First-principles data

Formula  Symmetry  Functional  Result
TcN  F-43m  r²SCAN+rVV10  energy of formation 0.0 eV per atom
As2SSb2Te5  #160  HSE06 with spin-orbit coupling  band gap with spin-orbit coupling in HSE06 0.14 eV; spin splitting at the valence edge in HSE06 124 meV; linear coefficient of the valence edge's spin splitting in HSE06 2.82 eV Å; share of Rashba's pattern in the valence edge's spins in HSE06 100 %; share of the valence edge's spins on one axis in HSE06 50 %; overall share of the valence edge's spins on one axis in HSE06 50 %